{"formula": "a-In-Zn-O (cation ratio In:Zn = 1:5)", "case": "O atom (of a hydroxyl; neighbours Zn at 2.03 Å (which has 4 O), In at 2.24 Å (6 O), In at 2.26 Å (5 O); H at 1.011 Å; 1.01 Å from the defect) at interstitial H (charge +1; as a hydroxyl; nearest metals Zn at 2.3 Å, Zn at 2.4 Å, In at 2.5 Å, In at 2.7 Å and Zn at 2.9 Å)", "xc": "LAK with a full core hole on r2SCAN geometries", "remark": "such values missed their lab check; a learned potential made the glass", "change in oxygen K-edge X-ray absorption onset energy from that of the same atom without the defect [eV]": 1.67, "centre-of-gravity shift of the O K-edge absorption spectrum with respect to the same atom in the defect-free cell [eV]": 1.42}
{"formula": "ferroelectric Pca2_1 Hf₀.₅Zr₀.₅O₂(001) film sandwiched between W(110) electrodes under short-circuit conditions", "case": "8 cation planes thick, ordered alloy, bcc W strained to fit the film, abrupt single-domain model, polarization counted from cubic fluorite, with 1/2 O removed and 1/2 N added for each outermost cation at its top interface, at the top electrode", "xc": "TASK on r2SCAN+rVV10 geometries", "remark": "the same calculation in r2SCAN+rVV10 missed its lab check; includes any change in the interface's bonding", "electron barrier change ΔΦ_n upon polarization switching (away from the electrode minus toward it) [eV]": 0.35}
{"formula": "gas-phase ligand exchange Rh(acac)(cod) + SiH3N(CH3)2 → Rh(N(CH3)2)(cod) + SiH3OC(CH3)(CHC(CH3)(O))", "case": "acac: acetylacetonate, cod: 1,5-cyclooctadiene", "xc": "ωB97X-D3(BJ)", "r(Rh–O) of the reacting bond in the first reactant [Å]": 2.05, "Mayer's bond order for the reacting rhodium-oxygen bond in the first-listed reactant": 0.70, "Hirshfeld charge of Rh in the first reactant [e]": 0.34, "length of the reacting Si–N bond in the second reactant [Å]": 1.72, "Mayer bond order (MBO) of the reactive Si–N bond in the second reactant": 1.11, "Si Hirshfeld charge (reactant 2) [e]": 0.34}
{"formula": "SiMe3(OMe) adsorbed on bare monoclinic HfO2(-111)", "case": "intact molecule, surface coverage 0.76 nm^-2", "xc": "rev-vdW-DF2//r2SCAN+rVV10", "remark": "not checked against measurements", "ΔE_ads (negative means binding) [eV]": -1.13}
{"formula": "indium phosphide InP", "sg": "F-43m", "case": "ordered alloy with germanium at a site fraction x = 1/8 on the indium sublattice, F-43m In₇GeP₈ cell, zero net charge, [111] tensile loading, transverse and shear stresses relaxed", "xc": "PBEsol", "Cauchy stress at 1% tensile strain [GPa]": 0.80, "Cauchy stress at 2.5% tensile strain [GPa]": 2.05, "Cauchy stress at 5% tensile strain [GPa]": 4.20, "Cauchy stress at 7.5% tensile strain [GPa]": 6.33, "Cauchy stress at 10% tensile strain [GPa]": 8.28, "Cauchy stress at 12.5% tensile strain [GPa]": 9.90}
{"formula": "hafnium zirconium oxide HfZrO₄", "sg": "Pc", "case": "nitrogen–gallium defect pair (N_O–Ga_Hf), polar orthorhombic phase, Hf and Zr in alternate (001) planes, charge +1, spin 1/2, on the O site with 2 Hf and 1 Zr at a mean 2.11 Å, about C1 symmetry, nucleus: Ga with 4 O at 1.86 to 2.15 Å and 1 N at 1.92 Å, part of the defect, 1.92 Å from the atom with the most spin", "xc": "PBEsol on HSE06 geometries", "⁶⁹Ga quadrupolar coupling constant C_Q [MHz]": -41.7, "N↑ − N↓ in the atom's Voronoi cell [electrons]": -0.004}
{"formula": "Pca2_1 ZrO₂ (011) slab in vacuum (8 cation layers)", "case": "polar along c, added F⁻/H⁺ ion pairs at 1 per 38 Å² cell, anion on the positive face and cation on the negative", "xc": "HSE06 on r2SCAN+rVV10 geometries", "remark": "not checked against measurements; the bare film is only metastable; sensitive to the arrangement of H", "ionization potential change ΔI compared with the bare slab (bulk valence band top to vacuum level, both faces averaged) [eV]": 1.16}
{"formula": "atomic H on AlCl-precovered (4.4 nm⁻²) Al/Co-terminated CoAl(110)", "case": "A = 0.91 nm²", "xc": "RPBE//rev-vdW-DF2", "remark": "the same calculation in rev-vdW-DF2 missed its lab check on clean surfaces", "H₂(g)-referenced formation energy [eV]": -0.52, "coverage-induced change in adsorption energy from the clean surface (positive if weaker) [eV]": 0.08}
{"formula": "bare rutile TiO2(110)", "case": "ordered monolayer of the carboxylic acid C12H22O2 (R-COOH → RCOO* + H*, R = undec-10-enyl, H* on a surface anion)", "xc": "r2SCAN+rVV10 on rev-vdW-DF2 geometries", "remark": "this kind of calculation missed its lab check; sensitive to the slab's thickness; at one density or more, not every molecule is bonded to the surface; at one density or more, protons moved, so the layer isn't quite the equation's product", "coverage Γ of lowest E per molecule (tested at 2.61, 3.49 and 5.23) [molecules/nm²]": 2.61}
{"formula": "hydroxylated α-Al2O3(1-102), with 4.1 terminal OH and 4.1 bridging OH per nm²", "case": "band of the bend of OH bonded to three Al (the higher in wavenumber of 2 such; 3 modes per cell) at the reacting site before the step O-H* + SiMe3(NMe2) → O-SiMe3* + HNMe2, 1.2 nm² cell", "xc": "r2SCAN+rVV10", "remark": "such values missed their lab check in r2SCAN+rVV10", "intensity-weighted band centre (harmonic) [1/cm]": 1229, "harmonic wavenumber with deuterium substituted for hydrogen [1/cm]": 905}
{"formula": "wurtzite ZnO", "sg": "P63mc", "case": "Na on Zn's site next to Si on Zn's site, charge +1, C1 symmetry, local vibrational mode: the highest of 4, mainly a stretch of O-Si", "xc": "r2SCAN", "remark": "its lab check passed, but had no case like this", "ν_harm [1/cm]": 898, "harmonic LVM frequency ω with ³⁰Si instead of ²⁸Si as the defect Si atom [1/cm]": 885, "harmonic vibrational frequency with ¹⁸O substituted for ¹⁶O at an O site 1.63 Å from the defect Si atom [1/cm]": 872}
{"formula": "molybdenum silicide Mo₃Si", "sg": "Pm-3n", "case": "Li in solid solution, chemical-potential range limited by precipitation of the pure elements or by vacancies forming spontaneously, without other compounds as competing phases", "xc": "optB86b-vdW on r2SCAN geometries", "remark": "not checked against measurements", "Mo-rich equilibrium activation enthalpy of interstitial diffusion, with its most stable site as the zero of energy [eV]": 4.71, "Si-rich equilibrium activation enthalpy of interstitial diffusion, with its most stable site as the zero of energy [eV]": 4.73}